Within SevenNet-0 (machine-learned potential), ordered K0.5Na0.5SbO3 (R3) is found to have a lowest zone-centre optic mode frequency (negative when imaginary) of 113.1 cm-1.